{"formula": "o-hafnium oxide", "sg": "Pca21, orthorhombic", "case": "defect pair of a Mg atom occupying a Hf lattice site and a La atom occupying a Hf lattice site, charge 0, spin 1/2, about C1 symmetry, nucleus: O with 2 Hf at 2.03 Å and 1 La at 2.37 Å, 2.54 Å from the atom with the most spin", "xc": "hybrid DFT (HSE06)", "remark": "the electron may be partly the host's own", "isotropic ¹⁷O hyperfine constant A_iso [MHz]": -13.3, "anisotropic ¹⁷O hyperfine coupling constant b (A∥ = a + 2b) [MHz]": -13.9, "N↑ − N↓ in the atom's Voronoi cell [electrons]": 0.080, "s contribution to the site's PAW-sphere spin magnetisation [electrons]": 0.002, "net p-electron spin within the atom's projector augmented-wave sphere [electrons]": 0.071}